Computed values

According to Boltzmann equation in r²SCAN, aluminum antimonate (AlSbO$_{4}$) [Cmmm] (temperature: 300, grain: 20) has an isotropic average of the lattice thermal conductivity tensor at room temperature (Boltzmann transport, r2SCAN meta-GGA) of 43.90 W/(m·K), a lattice thermal conductivity along the least conductive direction at room temperature (BTE, r2SCAN) of 27.70 W/(m·K), a lattice thermal conductivity anisotropy ratio κ$_{max}$/κ$_{min}$ at room temperature (BTE, r2SCAN) of 2.11, a mean fractional phonon linewidth at room temperature from r²SCAN Boltzmann transport calculations of 0.76 %, an off-diagonal share of the lattice thermal conductivity at room temperature from r2SCAN Boltzmann transport of 0.62 % and a r²SCAN κ$_{l}$,avg at room temperature and grain size d = 20 nm of 12.5 W/(m·K).

According to DFT (r2SCAN), indium monoxide (InO) [Pbca] has a shear elastic modulus of 23 GPa and a Young's modulus (Y) of 57 GPa.